tetragonal Cu2GaBTe4 (110) surface in I-42m by r2SCAN+rVV10 -> surface energy σ 0.54 J m-2
BaGeP2 in I-42d, (301) surface by r2SCAN+rVV10 -> surface energy σ 0.80 J m-2
rhombohedral AlMo(PO4)3 (01-12) surface in R-3 by r²SCAN -> surface energy σ 0.74 J m-2
Rh2Ge3Te3 in P-1, (100) surface by r2SCAN+rVV10 -> surface energy σ 0.67 J m-2
D022 tantalum trialuminide (112) surface by r²SCAN -> surface energy σ 1.80 J m-2
orthorhombic Li6O2Te (101) surface in Pnma by r²SCAN -> surface energy σ 0.65 J m-2
trigonal Zr30BeIn4CBi18 (10-12) surface in P-31m by r²SCAN -> surface energy σ 1.09 J m-2
BiPdTe in P63/mmc, (11-23) surface by r2SCAN+rVV10 (remark: perhaps lowered by a distortion) -> surface energy σ 0.15 J m-2